First-principles data

Task: estimate the DFT-PBEsol result for cubic BaSrZr₂O₆ in Fm-3m, No. 225 (at 16 GPa) (remark: doubtful).
Answer: hole effective mass (harmonic mean over directions) 1.153 m_e

Task: estimate the DFT-PBEsol result for corundum-type rhodium sesquioxide (+0.8% biaxial strain in the (0001) plane).
Answer: hole effective mass (harmonic mean over directions) 1.979 m_e

Q: What does PBE+D3(BJ) give for monoclinic Hg₃S₂Te in C2, No. 5 (P1 order with 13% unlike pairs)?
A: The hole effective mass (harmonic mean over directions) is 0.832 m_e and the energy measured from that of the C2 ordering with an unlike-pair fraction of 27% is -3.047 meV per atom.

Q: What does DFT-PBEsol give for trigonal YSc₂Ga₃N₆ in P3m1, No. 156?
A: The hole effective mass (harmonic mean over directions) is 0.617 m_e.

Q: What does PBE+D3(BJ) give for Ge3Si3N8 in Pm (-2.4% biaxial strain in the (100) plane)?
A: The hole effective mass (harmonic mean over directions) is 1.583 m_e.

Q: What does r2SCAN+D3(BJ) give for monoclinic In₄P₃As in Cm, No. 8?
A: The hole effective mass (harmonic mean over directions) is 0.141 m_e, the VRH shear modulus G is 33.00 GPa, the E_Hill is 85.21 GPa, the Poisson's ratio (Hill) is 0.291 and the theoretical Vickers hardness (Hv, empirical model) is 4.984 GPa.

Q: What does SCAN give for hexagonal KScSiO₄ in P6₃, No. 173?
A: The hole effective mass (harmonic mean over directions) is 2.750 m_e.

Q: What does LAK give for tetragonal LaBiAl₂O₆ in I-42m, No. 121 (-1.5% uniaxial strain along [001]) (remark: doubtful)?
A: The hole effective mass (harmonic mean over directions) is 1.615 m_e.